r²SCAN predicts that K6Cu2IBr3 [#5] has a calculated band gap of 2.52 eV.
HISS predicts that Fe2Co intermetallic [#139] has a calculated band gap of 0.00 eV.